Simulation summary

According to harmonic transition-state theory on r2SCAN+rVV10//rev-vdW-DF2, the reaction CH2C(O)CHCCHC* → CHC(O)CHCCHC* + H* on Ru(0001) (remark: the same calculation in rev-vdW-DF2 missed its lab check on barriers) has a log10 of the forward rate constant in s⁻¹ at 200 °C of 5.9, a log10 of the forward rate constant in s⁻¹ at 300 °C of 7.2, a log10 of the forward rate constant in s⁻¹ at 400 °C of 8.1 and a base-10 logarithm of the per-site reverse rate constant in s⁻¹ at 300 °C and unit coverages of 7.9.

According to harmonic transition-state theory on optB88-vdW//rev-vdW-DF2, the CHCCH* + O* → CHCC* + OH* step on the (111) surface of Mo (remark: the same calculation in rev-vdW-DF2 missed its lab check on barriers) has a lg(kf/s⁻¹) at 200 °C, site-normalised, unit coverages of 0.1, a lg(kf/s⁻¹) at 300 °C, site-normalised, unit coverages of 2.4, a lg(kf/s⁻¹) at 400 °C, site-normalised, unit coverages of 4.1 and a base-10 logarithm of the per-site reverse rate constant in s⁻¹ at 300 °C and unit coverages of 4.8.